* cubic yttrium sesquioxide, substitutional iron on the yttrium site (Fe$_\text{Y}$), 6-fold O-coordinated Y site, mean distance 2.28 Å, total magnetic moment 3 μB for q = +2 and 4 μB for q = +1: r2SCAN + one-dimensional multiphonon theory with HSE06 coupling (remark: a lower electronic state was found; the carrier changes its orbital on the way; the host also self-traps holes; such values missed their lab check badly, and real capture can be far faster) direct non-radiative multiphonon capture cross-section for holes at 300 K, defect initially in charge state +1 2e-20 cm²
* β-Ga2O3 (C2/m), Bi on Ga's site, on the Ga site with 6 O neighbours at a mean 2.00 Å, net spin 1 μB at charge +1 and 0 μB at charge 0: HISS + one-dimensional multiphonon theory with HSE06 coupling (remark: the host also self-traps holes; such values missed their lab check badly, and real capture can be far faster) direct non-radiative multiphonon capture cross-section for holes at 300 K, defect initially in charge state 0 6.8e-23 cm²